DFT results

Calculations on WSSe bilayer in the midpoint stacking of AbA BcB and AbA CaC, layers Se-W-S (lower) and S-W-Se (upper) counted from the bottom (under a vertical pressure of 2 GPa, sites lettered from the bottom, anions in capitals) with LDA (remark: not checked against measurements) yield an energy (enthalpy) difference with respect to the AbA BcB configuration of 33.28 meV per unit cell and a d_int (distance between the layers' facing atomic planes) of 2.827 angstrom.